With HSE06 (relaxed in HSE06), we obtain for hydrogen interstitial in low-density a-InGaZnO4 with a density of 4.75 g cm⁻³ (30 sampled sites that can trap electrons, Fermi level at the conduction band minimum) (remark: a learned potential made the glass) a fraction of sites with stable charge state +1 of 90 % and a fraction of sites with stable charge state -1 of 10 %.

Calculations on Hf-doped SnO2 (P42/mnm, 4.17% of Sn sites substituted, 1.1×10²¹ cm⁻³) (periodic array of neutral dopants, at the undoped r2SCAN lattice, no spin-orbit coupling) with TASK on r2SCAN geometries (remark: not checked against measurements) yield a VBM shift upon doping, with host-core alignment of -0.001 eV, a retained spectral weight at the valence band maximum (VBM) of 100 %, a hafnium character of the valence band edge of 0.0 %, a shift of the conduction band minimum on doping, referenced to the host atomic cores of 0.160 eV, a retained spectral weight at the conduction band minimum (CBM) of 96 % and a Hf character of the CBM of 0.8 %.

With RPBE//rev-vdW-DF2, we obtain for the surface reaction CH3C(CH)CH(a) → CH2C(CH)CH(a) + H(a) on the Si termination of hexagonal MoSi2(10-11) an energy barrier for the surface reaction from the adsorbed initial state of 1.13 eV.

With HSE06 on r2SCAN+rVV10 geometries, we obtain for the 180° domain boundary on (31-40) in wurtzite SiC (an IDB* with a kink every 3½ cells, whose step moves those kinks, at -4% biaxial strain across the polar axis) (remark: not checked against measurements; small changes of the gap are unreliable) a calculated VBM–CBM gap (of a single domain, on the supercell's k-mesh) of 2.69 eV, a calculated VBM–CBM gap (with the walls, on the supercell's k-mesh) of 2.85 eV, a ΔEv (relative to single domain) of -0.05 eV and a conduction band minimum relative to that of a single domain of 0.11 eV.

With scalar-relativistic LDA, we obtain for a neutral B atom interacting with a neutral W atom in vacuum (lowest electronic state found, relative to the separate atoms) (remark: not checked against measurements) an interatomic potential at 0.45 Å of 786.8 eV, an interatomic potential at 0.5 Å of 572.0 eV and an interatomic potential at 0.6 Å of 319.1 eV.

Calculations on the reaction Mo(MeCp)(CO)2(NO) → Mo(MeCp)(CO)(NO)* + CO (Mo(MeCp)(CO)2(NO) = dicarbonyl(methylcyclopentadienyl)(nitrosyl)molybdenum) at a full inhibitor layer of bis(dimethylamino)dimethylsilane (bound by SiMe2(NMe2)2 + H* → SiC4H12N* + C2H7N; 1.8 per nm²) on amorphous Al2O3 with 7.2×10¹⁴ OH/cm² (1.11 nm² cell) with ωB97M-V//r2SCAN+rVV10 (remark: not checked against measurements; one patch of a glass that a learned potential made; the slab has a lower form) yield a reaction energy from the separated reactants to the adsorbed products of 0.14 eV and a reaction energy from the separated reactants to the separated products of 0.32 eV.

Calculations on Rh substituting for Hf (RhHf) in baddeleyite-type HfO2 (net spin 0 μB at charge -1 and 1 μB at charge -2) with DD-r2SCAN (remark: such values missed their lab check) yield an emission linewidth at 0 K for electron capture by the -1 charge state of 0.50 eV.

With LAK on r2SCAN geometries, we obtain for a Zn atom (bonded to 4 O; 2.28 Å from the defect) at interstitial H (charge -1; as a hydroxyl; nearest metals Zn at 2.3 Å, Zn at 2.4 Å, Zn at 2.5 Å, Zn at 2.7 Å and Zn at 2.9 Å) in amorphous In-Zn-O with In:Zn = 1:3 (remark: such values missed their lab check; a learned potential made the glass; it may ionize in a larger cell; metals trap two of the electrons, and in HSE06 such forms are almost never as stable as charge +1; includes a lasting rearrangement of the glass) an electric quadrupole interaction constant C_Q(⁶⁷Zn) of -17.3 MHz.

Calculations on the gas-phase dissociative electron attachment e⁻ + ZrCp(NMe2) → ZrCp⁻ + NMe2 with B2GP-PLYP-D3(BJ)//ωB97X-D3(BJ) (remark: not checked against measurements) yield a thermochemical reaction threshold ΔE(0 K) of 3.34 eV.

Calculations on the etch step (*Si)Si(OH)3 + H2O(g) + NH3(g) → *SiH + NH3(g) + Si(OH)4(g) (H2O breaking the last Si-Si back bond, with NH3 as the proton's relay; once the site has reacted with 2 H2O) on Si(100)(2×1)-H, one H atop each dimer atom (1.18 nm² cell) with r2SCAN+rVV10 yield a length of the Si–H bond formed in the reaction, in the product geometry of 1.48 Å.

Calculations on the reaction Ru(tmm)(CO)3 → Ru(tmm)(CO)2* + CO (Ru(tmm)(CO)3 = tricarbonyl(trimethylenemethane)ruthenium) at a full inhibitor layer of acetic acid (bound by AcOH + NH2* → C2H3O2* + NH3; 4.3 per nm²), less one molecule per cell, on amorphous Si3N4 with 4.3 NH2 and 4.3 NH per nm² (1.16 nm² cell) with rev-vdW-DF2//r2SCAN+rVV10 (remark: not checked against measurements; its edge-sharing tetrahedra may be unusually reactive; one patch of a glass that a learned potential made; the slab has a lower form) yield an energy of the transition state with respect to the separated reactants of 1.19 eV, a transition-state energy relative to the adsorbed state of 1.73 eV, an inhibitor-induced shift in transition-state energy (inhibited minus uninhibited surface, each at its best site) of 0.21 eV, a reaction energy from the separated reactants to the adsorbed products of 0.75 eV and a reaction energy from the separated reactants to the separated products of 0.91 eV.

With r2SCAN+rVV10, we obtain for the H interstitial (H_i) in γ-InSe (space group R3m, no. 160) a Q_Bader(H), q = +1 of -0.43 e and a Q_Bader(H), q = -1 of -0.55 e.

Calculations on Cl substituting for As (ClAs) in AsGa (charge +1, spin 1/2, about C3v symmetry) with r2SCAN on HSE06 geometries (remark: this charge is never the stable one) yield a N↑ − N↓ summed over all As atoms of 0.30 electrons, a N↑ − N↓ summed over all Cl atoms of 0.07 electrons and a N↑ − N↓ summed over all Ga atoms of 0.62 electrons.

With transition-state theory on rev-vdW-DF2//r2SCAN+rVV10, we obtain for the reaction Zr(NMe2)4 → Zr(NMe2)3* + NMe2* (with further changes of bonds; Zr(NMe2)4 = tetrakis(dimethylamido)zirconium) on hydroxylated m-ZrO2(-111) with 4.5 bridging OH/nm² (1.33 nm² cell, gas at 10 Pa) (remark: this method missed its lab check on sticking probabilities; a lower path may exist; includes a rearrangement of the surface; with estimated vibrations) a log k (base 10, k in s⁻¹) for the surface reaction from the adsorbed state at 250 °C of 0.1.

Calculations on an O atom (bonded to 2 In and 1 Zn at 1.90 to 2.15 Å) in amorphous indium gallium zinc oxide with an atomic ratio of In:Ga:Zn = 1:1:2 (defect-free, quenched sample 3) with r2SCAN (remark: such values missed their lab check; a learned potential made the glass) yield a C_Q (e²qQ/h) of ¹⁷O of 4.74 MHz and a ηQ of 0.21.

Calculations on the ligand transfer F* + TiCl4 → Cl* + TiFCl3, which hands Cl to a top Ga atom (originally bonded to 3 F and 2 O; already with 1 Cl in place of as many F) on F-terminated β-Ga2O3(010) (11.6 F/nm²) (1.37 nm² cell) with HSE06-D3(BJ)//r2SCAN+rVV10 (remark: not checked against measurements; the ligand ends on another atom; the surface is metastable, as it has a lower form) yield a reaction energy from the separated reactants to the separated products of -0.59 eV and a desorption energy (E_des) of the gas-phase product of 0.73 eV.